Simulation summary

Na₂SiSe₃ [No. 36] | M08-HX | calculated lowest direct band-gap energy E_dir: 5.328 eV
SrGa₂AsPO₇ [No. 146], on the lattice of CaGa2AsPO7 | AM05 | calculated lowest direct band-gap energy E_dir: 3.669 eV
Mg₂YAsO₆ [No. 146] | HSE06 | calculated lowest direct band-gap energy E_dir: 6.029 eV
In₄AlN₅ [No. 8], -1% biaxial strain in the (001) plane | PBEsol (remark: doubtful: the gap is so narrow that the bands may be crossed or inverted) | calculated lowest direct band-gap energy E_dir: 0.102 eV